DFT results

formula; symmetry; method; result
chromium diarsenide; P63/mmc, hexagonal; r²SCAN0; volume 16.4 Å3/atom
FeGa2Se4; I-42m; DFT-LDA; net magnetization 0.00 μB/atom
CuSnSeS2; C2/m, monoclinic; rVV10; bulk modulus 32 GPa
Ag2Zn2AlGaS6; P1, triclinic; PET-MAD-S 1.6 (machine-learned potential); lowest zone-center optical phonon frequency (negative if imaginary) 41.28 1/cm